Simulation summary

Ni$_{31}$Ge$_6$Si$_6$ (No. 150), pair: Ge Si by PET-OMATPES, in a cluster expansion on structures that the potential relaxed and DFT didn't (remark: not scaled to DFT) → fractional antisite occupancy at 1000 K from a cluster expansion fitted to a machine-learning interatomic potential and scaled to DFT 50 %, DFT-scaled ordering energy (ML potential cluster expansion) -1 meV atom⁻¹